DFT results

With HSE06, we obtain for a single Ti atom adsorbed on a free-standing 2H-WS2 monolayer at +2% biaxial strain (remark: not checked against measurements) a q = 0 formation energy w.r.t. hcp Ti of 2.12 eV. With r2SCAN+rVV10, we obtain for Hf on N's site in free-standing monolayer h-BN (remark: the same atoms are lower as another defect; depends on the cell's size; not checked against measurements) a formation energy when neutral (from hcp Hf and N2 gas) of 10.82 eV.